Computed values

When the reaction Ru(EtCp)2* → Ru(EtCp)* + (EtCp)* on Ru(10-15) precovered with 11.8 H per nm² (1.69 nm² cell) is calculated with harmonic transition-state theory on rev-vdW-DF2 (remark: this method missed its lab check on clean surfaces' barriers; may be too fast, as any rise to the separated fragments isn't counted), the log10(sr) at 300 °C, with sr the reactive sticking coefficient without blocking by the layer is 0.0.